Simulation summary

Task: estimate the DFT (r2SCAN) result for HfNiPd2 (space group P4/mmm, #123).
Answer: energy of formation -0.69 eV/atom

Task: estimate the r2SCAN+rVV10 result for U2PtSb4 (space group P-4m2, #115).
Answer: sizes of spin moments (with spin-orbit coupling, U) 2.17 μB

Task: estimate the DFT (r2SCAN) result for Ca7Pd3 (space group P63mc).
Answer: electrons per atom (filled shells, Pd 4d) 9.7 and band centre from the Fermi level (filled shells, Pd 4d) -2.95 eV

Q: What does DFT (r2SCAN) give for ZrMo (space group Imma, #74)?
A: The absorption of a small sphere in water (400 to 700 nm) is 10 μm²/μm³ and the absorption of a small sphere in water (700 to 1350 nm) is 4.9 μm²/μm³.

Q: What does r2SCAN+rVV10 give for BiAlSe3 (space group Ama2, #40)?
A: The theoretical least direct gap is 2.14 eV and the theoretical band gap with spin-orbit coupling is 1.32 eV.

Task: estimate the DFT (r2SCAN) result for Li3Sc3HfS8 (space group R-3m, #166).
Answer: energy above hull 3 meV/atom, cohesive energy 5.10 eV/atom, density 3.41 g/cm³ and formation energy with spin-orbit coupling -1.980 eV/atom

Task: estimate the hybrid DFT (HSE06) result for Tl2UF7 (space group C2/c, #15).
Answer: theoretical least direct gap 3.66 eV

Q: What does DFT (r2SCAN) give for W3Cr4 (space group I4/mmm, #139)?
A: The plasma frequency is 3.48 eV, the rms Fermi velocity is 5.16 ×10⁵ m/s, the resistivity times mean free path is 22.2 ×10⁻¹⁶ Ω m², the lowest plasma frequency is 2.68 eV, the highest plasma frequency is 3.82 eV and the resistivity times mean free path along best axis is 18.4 ×10⁻¹⁶ Ω m².